When Rh(EtCp)(cod) adsorbed on Rh(100) (cod: 1,5-cyclooctadiene) is calculated with r2SCAN+rVV10//rev-vdW-DF2 (remark: the same calculation in rev-vdW-DF2 missed its lab check on binding energies; an adsorbed state has a lower form, perhaps behind a barrier), the harmonic free energy of adsorption at 10 Pa (200 °C) is -1.12 eV, the harmonic free energy of adsorption at 10 Pa (300 °C) is -0.84 eV and the harmonic free energy of adsorption at 10 Pa (400 °C) is -0.56 eV.
When Te-doped InN (P63mc, 2.78% of N sites substituted, 8.9×10²⁰ cm⁻³) (periodically repeated neutral dopants, lattice constants fixed at the undoped r2SCAN values, no SOC) is calculated with TASK on r2SCAN geometries (remark: not checked against measurements), the Fermi level above the conduction band edge (undoped host with as many electrons in rigid bands) is 1.530 eV and the density of states at the Fermi level (undoped host with as many electrons in rigid bands) is 1.5e+21 per eV per cm³.
We ran RPBE//rev-vdW-DF2 on the reaction CH3CH(CH2)CH3* → CH3C(CH2)CH3* + H* on Al-terminated θ-CuAl2(001) precovered with 2.7 (Cp) per nm² (periodic surface cell of 1.83 square nanometres) (remark: not checked against measurements; the layer rearranges into a higher form than its reference, and a lower one may exist) and found that its reaction energy (each species adsorbed separately) is -0.22 eV.
We ran r2SCAN on an O atom (bonded to 3 In; 3.36 Å from the defect) at an O vacancy (charge +2; the missing O was bonded to 1 In and 2 Ga; nearest metals In at 2.4 Å, Ga at 2.9 Å, In at 3.3 Å, Ga at 3.4 Å and Ga at 3.5 Å) in amorphous InGaO_x (In/Ga = 1/1) (remark: such values missed their lab check; a learned potential made the glass; includes a lasting rearrangement of the glass) and found that its quadrupole coupling C_Q of ¹⁷O is 5.08 MHz and its field-gradient asymmetry η is 0.49.
We ran optB88-vdW on rev-vdW-DF2 geometries on an ordered monolayer of the phosphonic acid C6H6F9O3P (R-PO(OH)2 → RPO3H* + H*, R = 1H,1H,2H,2H-perfluorohexyl, H* on a surface anion) on uncoated rutile-phase SnO2(110) (surface density 3.11 molecules per nm², 2 in each cell) (remark: not checked against measurements; sensitive to the slab's thickness; a proton has passed between the heads, so the equation gives their average form) and found that its reaction energy per molecule (from the uncoated surface and the gas, negative if favourable) is -4.01 eV.
We ran LAK on r2SCAN geometries on a Ga atom (bonded to 5 O; 3.36 Å from the defect) at an O vacancy holding one H (charge -1; as H on metal; the missing O was bonded to 3 Ga and 1 Zn; nearest metals Ga at 1.6 Å, Ga at 1.7 Å, Ga at 2.3 Å, Zn at 2.6 Å and Ga at 3.4 Å) in amorphous GaZnO_x (Ga/Zn = 5/1) (remark: such values missed their lab check; a learned potential made the glass; metals trap two of the electrons) and found that its quadrupole coupling C_Q of ⁷¹Ga is -10.9 MHz.
We ran PBE0-D3(BJ)/SMD//B3LYP-D4 on the wet-chemical oxidation of the Ge-Si bond of the SiGe model cluster Ge(SiH3)2(OH)-SiH3 by AcOOH with HF in water (one-step oxidation mechanism, with 3 additional explicit waters, etchant as a preformed complex at 1 M) (remark: this method missed its lab check; ωB97M-V's barriers for Ge and SiGe are far above those from measured etch rates) and found that its Gibbs energy barrier at 25 °C (largest rise from the reactants or any minimum reached first, even off the path) is 63.8 kJ/mol and its log10 of the Eyring rate per bond in s⁻¹ (25 °C, 1 mol/L of preassociated etchant) is 1.6.
When an N atom (bonded to 4 Ga at 1.90 to 1.95 Å; 3.2 Å from the defect's centre; 1.7 Å into the GaN from the interface at the Ga face (0001) of GaN) at an N vacancy with added O (charge +1; 1.5 Å into the GaN from the interface at the Ga face (0001) of GaN) in a stack of GaN(0001)–Al2O3 interface structure is calculated with HSE06 (remark: one small model of the interface; the glass has partly ordered), the intrinsic-atomic-orbital (IAO) charge of N (ground state) is -0.87 e.
When gaseous SbCl2(OEt) (name: dichloro(ethoxo)antimony) is calculated with binary-encounter-Bethe (BEB) theory on G0W0 levels//ωB97X-D3(BJ) (remark: not checked against measurements), the total electron-impact ionization cross section at 12 eV is 0.377 Å², the total electron-impact ionization cross section at 15 eV is 2.61 Å², the total electron-impact ionization cross section at 20 eV is 6.97 Å², the total electron-impact ionization cross section at 30 eV is 13.0 Å², the total electron-impact ionization cross section at 50 eV is 17.7 Å² and the total electron-impact ionization cross section at 70 eV is 18.6 Å².
We ran r2SCAN+rVV10 on one HF molecule in silicon-rich amorphous SiN:H containing 13 at.% hydrogen (modeled as Si52N56H16) (most favorable site in one cell, center to nearest glass atom 2.29 Å before insertion, shortest contact after insertion 1.62 Å for H–N) (remark: not checked against measurements; the glass is a bond-switching model; for the intact gas, which may also react with the glass) and found that its solution energy (from the free gas, negative if bound) is -0.80 eV and its zero-point correction to the solution energy is 0.06 eV.
When the band of the bend of OH bonded to Hf (one mode per cell) at the reacting site before the step O-H* + RuCp2 → O-Ru(C5H5)* + CpH on hydroxylated (-111) surface of monoclinic HfO2 with 2.3 terminal OH/nm² and 2.3 bridging OH/nm² (slab model with a cell area of 1.3 nm²) is calculated with PBEsol (remark: not checked against measurements), the infrared intensity (per cell, field normal to the surface) is 11 km/mol.
When interstitial Fe in MoP (P-6m2) is calculated with r2SCAN, the Bader charge of Fe is -0.23 e, the magnetic moment of Fe is 1.12 μB, the relaxation volume is 12.9 Å³, the shortest Fe-P distance is 2.05 Å and the shortest Fe-Mo distance is 2.54 Å.